tetragonal strontium molybdenum oxide (SrMo2O4) in #141 by r2SCAN+U => enthalpy of formation -2.30 eV atom⁻¹
MgRh3 in Imm2 by DFT (r2SCAN) => enthalpy of formation -0.27 eV atom⁻¹
SrZnSn in P63/mmc by DFT (r2SCAN) => enthalpy of formation -0.62 eV atom⁻¹
rhombohedral calcium ruthenium oxide (Ca7Ru2O12) in #155 by hybrid DFT (HSE06) => enthalpy of formation -2.40 eV atom⁻¹